DFT results

1. AcFeTh2N5 in #140: r2SCAN absolute value of the nuclear quadrupole coupling constant of thorium 2235 MHz, highest-frequency Th NQR line 646 MHz
2. Sr2VMoO6 in #67: r²SCAN+U absolute value of the nuclear quadrupole coupling constant of vanadium 7.30 MHz, highest-frequency V NQR line 1.56 MHz, main component V_zz of the EFG tensor at Mo -9.49 ×10²¹ V/m², quadrupole asymmetry parameter for molybdenum 0.05, absolute value of the nuclear quadrupole coupling constant of molybdenum 5.05 MHz, highest-frequency Mo NQR line 1.51 MHz